DFT results

At the DFT (PBEsol) level, ordered Hf$_{0.5}$Ti$_{0.5}$WO$_4$ (Cm, monoclinic) shows an E$_{form}$ of -2.52 eV/atom. According to hybrid DFT (HSE06), CaPb$_2$SnTe$_3$S (Pm, monoclinic) has an E$_{form}$ of -0.76 eV/atom. At the MACE-MPA-0 (machine-learned potential) level, Ti6TeSe5 (Cmm2) (remark: doubtful: it includes the strain energy of another functional's geometry) shows an E$_{form}$ of -0.99 eV/atom. At the optB88-vdW level, the Mo-Pt-Pd compound MoPt$_3$Pd$_3$ (P6$_3$/m, hexagonal) (remark: doubtful: it includes the strain energy of another functional's geometry) shows an E$_{form}$ of -0.18 eV/atom. According to hybrid DFT (HSE06), LiMgCl$_2$Br (P2$_1$/m, monoclinic) has an E$_{form}$ of -1.88 eV/atom. According to SevenNet-0 (machine-learned potential), the Ta-Rh compound TaRh (P4/nmm, tetragonal) has an E$_{form}$ of -0.52 eV/atom. According to DFT (PBEsol), calcium lanthanum zirconium oxide (CaLa$_2$ZrO$_6$) (R$\bar{3}$, rhombohedral) has an E$_{form}$ of -3.40 eV/atom. At the DFT-LDA level, the V-Cr-Pd compound V$_2$CrPd (Ama2, orthorhombic) (remark: doubtful: it includes the strain energy of another functional's geometry) shows an E$_{form}$ of -0.03 eV/atom.